Computed values

Crystal, Symmetry, System, Theory, Remark, Minimum optical phonon frequency ω_min at the Γ point (imaginary modes negative) [cm^-1]
IrPdCuGa, "F4̄3m, cubic", -, optPBE-vdW, -, 134.7
Ba₂OsBiO₆, "R3̄, rhombohedral", [11̄00] axis strained uniaxially by +1.5%, DFT (r2SCAN), not the ground state, 56.73